TlNbOBr4 [C2]
functional: r2SCAN and r2SCAN+rVV10
remark: signs depend on the cell's orientation
electro-optic tensor element r22: 10.4 pm/V
electro-optic tensor element r43: 7.11 pm/V
electro-optic tensor element r32: 2.85 pm/V
electro-optic tensor element r12: 2.70 pm/V
electro-optic tensor element r61: 2.50 pm/V
electro-optic tensor element r63: -2.27 pm/V

tetragonal Ag1 In1 S4 Zn2 [I4̄2m]
functional: r2SCAN
remark: signs depend on the cell's orientation
electro-optic tensor element r41: 2.58 pm/V
electro-optic tensor element r63: 2.32 pm/V

hexagonal B1 O9 Pr3 W1 [P6₃]
functional: r2SCAN
remark: signs depend on the cell's orientation
electro-optic tensor element r33: 2.35 pm/V
electro-optic tensor element r13: -0.17 pm/V
electro-optic tensor element r41: -0.13 pm/V
electro-optic tensor element r51: -0.02 pm/V

triclinic P2 Rh1 Si3 [P1]
functional: r2SCAN
remark: signs depend on the cell's orientation
electro-optic tensor element r33: 2.20 pm/V
electro-optic tensor element r53: 1.02 pm/V
electro-optic tensor element r31: 0.85 pm/V
electro-optic tensor element r12: 0.68 pm/V
electro-optic tensor element r32: -0.66 pm/V
electro-optic tensor element r43: -0.61 pm/V

tetragonal Be1 Mg1 O4 Zn2 [I4̄2m]
functional: r2SCAN
remark: signs depend on the cell's orientation
electro-optic tensor element r63: -1.70 pm/V
electro-optic tensor element r41: -1.51 pm/V

monoclinic RbLiMoO₄ (rubidium lithium molybdate) [Cc]
functional: r2SCAN
remark: signs depend on the cell's orientation
electro-optic tensor element r21: 0.48 pm/V
electro-optic tensor element r13: -0.34 pm/V
electro-optic tensor element r42: -0.30 pm/V
electro-optic tensor element r11: 0.07 pm/V

monoclinic Ge3 S4 Sr1 [Pm]
functional: r2SCAN
remark: signs depend on the cell's orientation
electro-optic tensor element r33: 9.34 pm/V
electro-optic tensor element r62: -4.77 pm/V
electro-optic tensor element r23: -4.39 pm/V
electro-optic tensor element r53: -3.91 pm/V
electro-optic tensor element r31: -2.65 pm/V
electro-optic tensor element r51: 1.38 pm/V

tetragonal Hg1 Se4 Si1 Tl2 [I4̄2m]
functional: r2SCAN and r2SCAN+rVV10
remark: signs depend on the cell's orientation
electro-optic tensor element r41: -3.59 pm/V
electro-optic tensor element r63: -1.62 pm/V

tetragonal Ba2 Cu2 F2 S1 Se1 [P4mm]
functional: r2SCAN
remark: signs depend on the cell's orientation
electro-optic tensor element r51: 0.90 pm/V
electro-optic tensor element r13: -0.46 pm/V
electro-optic tensor element r33: 0.21 pm/V

orthorhombic BaAl₂O₄ (barium monoaluminate) [Ama2]
functional: r2SCAN
remark: signs depend on the cell's orientation
electro-optic tensor element r33: 0.76 pm/V
electro-optic tensor element r51: -0.70 pm/V
electro-optic tensor element r23: -0.48 pm/V
electro-optic tensor element r13: -0.48 pm/V
electro-optic tensor element r42: -0.22 pm/V

monoclinic As3 Ru2 Sb1 [Pm]
functional: r2SCAN
remark: signs depend on the cell's orientation
electro-optic tensor element r11: -1.20 pm/V
electro-optic tensor element r23: -0.62 pm/V
electro-optic tensor element r13: -0.52 pm/V
electro-optic tensor element r53: 0.38 pm/V
electro-optic tensor element r33: -0.36 pm/V
electro-optic tensor element r51: -0.34 pm/V

orthorhombic Au2 Ca1 Se4 Sn1 [I222]
functional: r2SCAN and r2SCAN+rVV10
remark: signs depend on the cell's orientation
electro-optic tensor element r52: -1.29 pm/V
electro-optic tensor element r63: 0.76 pm/V
electro-optic tensor element r41: 0.01 pm/V

monoclinic Mg2 O3 Zn1 [Cc]
functional: r2SCAN
remark: signs depend on the cell's orientation
electro-optic tensor element r33: -1.90 pm/V
electro-optic tensor element r11: 1.43 pm/V
electro-optic tensor element r62: -1.40 pm/V
electro-optic tensor element r21: -1.39 pm/V
electro-optic tensor element r13: 1.05 pm/V
electro-optic tensor element r51: 0.99 pm/V

Ca2La2MgTi3O12 [P1]
functional: r2SCAN
remark: signs depend on the cell's orientation
electro-optic tensor element r11: 48.9 pm/V
electro-optic tensor element r12: -21.4 pm/V
electro-optic tensor element r22: 16.0 pm/V
electro-optic tensor element r62: 10.5 pm/V
electro-optic tensor element r31: 10.2 pm/V
electro-optic tensor element r42: 4.54 pm/V

rhombohedral WTe₂ (tungsten telluride) [R3m]
functional: r2SCAN and r2SCAN+rVV10
remark: signs depend on the cell's orientation
electro-optic tensor element r33: 2.01 pm/V
electro-optic tensor element r22: 0.45 pm/V
electro-optic tensor element r51: 0.18 pm/V
electro-optic tensor element r13: 0.08 pm/V

tetragonal O4 Rh1 Ta1 [I4₁md]
functional: r2SCAN
remark: signs depend on the cell's orientation
electro-optic tensor element r13: 2.74 pm/V
electro-optic tensor element r51: -1.72 pm/V
electro-optic tensor element r33: -1.06 pm/V

rhombohedral Cu3 F3 Mo1 O3 [R3]
functional: r2SCAN
remark: signs depend on the cell's orientation
electro-optic tensor element r33: 6.64 pm/V
electro-optic tensor element r13: 6.53 pm/V
electro-optic tensor element r51: 5.12 pm/V
electro-optic tensor element r22: -1.53 pm/V
electro-optic tensor element r41: 1.32 pm/V
electro-optic tensor element r11: 0.73 pm/V

hexagonal B5 Ca3 La3 O15 [P6₃mc]
functional: r2SCAN
remark: signs depend on the cell's orientation
electro-optic tensor element r13: 0.35 pm/V
electro-optic tensor element r33: -0.31 pm/V
electro-optic tensor element r51: -0.21 pm/V

monoclinic Al2 Cu2 Se1 Te3 [C2]
functional: r2SCAN and r2SCAN+rVV10
remark: signs depend on the cell's orientation
electro-optic tensor element r43: -1.51 pm/V
electro-optic tensor element r32: -1.46 pm/V
electro-optic tensor element r63: -1.35 pm/V
electro-optic tensor element r52: -1.28 pm/V
electro-optic tensor element r41: -1.23 pm/V
electro-optic tensor element r12: 1.04 pm/V

monoclinic Cu2 S3 Te1 [Cc]
functional: r2SCAN
remark: signs depend on the cell's orientation
electro-optic tensor element r33: 6.37 pm/V
electro-optic tensor element r11: -3.83 pm/V
electro-optic tensor element r62: 3.52 pm/V
electro-optic tensor element r42: 3.03 pm/V
electro-optic tensor element r31: -2.54 pm/V
electro-optic tensor element r21: 2.19 pm/V

CaZrSi2O7 [C2]
functional: r2SCAN
remark: signs depend on the cell's orientation
electro-optic tensor element r41: 2.59 pm/V
electro-optic tensor element r43: -1.92 pm/V
electro-optic tensor element r32: -1.47 pm/V
electro-optic tensor element r63: 1.00 pm/V
electro-optic tensor element r52: 0.98 pm/V
electro-optic tensor element r22: 0.86 pm/V

orthorhombic Al1 O6 Y3 [Cmc2₁]
functional: r2SCAN
remark: signs depend on the cell's orientation
electro-optic tensor element r23: -1.05 pm/V
electro-optic tensor element r33: 0.92 pm/V
electro-optic tensor element r51: -0.85 pm/V
electro-optic tensor element r13: -0.62 pm/V
electro-optic tensor element r42: -0.31 pm/V

monoclinic Ca1 F12 Nb2 [C2]
functional: r2SCAN and r2SCAN+rVV10
remark: signs depend on the cell's orientation
electro-optic tensor element r43: 0.06 pm/V
electro-optic tensor element r63: -0.03 pm/V

triclinic Bi1 Nb1 O6 Ti1 [P1]
functional: r2SCAN
remark: signs depend on the cell's orientation
electro-optic tensor element r12: 2.23 pm/V
electro-optic tensor element r51: -2.01 pm/V
electro-optic tensor element r52: 1.99 pm/V
electro-optic tensor element r62: -1.68 pm/V
electro-optic tensor element r43: 1.38 pm/V
electro-optic tensor element r53: 1.10 pm/V